First-principles data

H2(ads) on Rh(211) with an initial EtCp coverage of 2.2 per nm² (in-plane cell area 1.78 nm²) was studied in r²SCAN+rVV10//rev-vdW-DF2 (remark: the same calculation in rev-vdW-DF2 missed its lab check on clean surfaces; it may split as it lands; the search may have missed a lower arrangement of the layer; the slab's lower magnetic state isn't used; the clean surface's cell may differ in width; it binds differently on the clean surface), where its change in adsorbate binding energy from the clean surface (positive = weakened, negative = strengthened) equals 0.63 eV.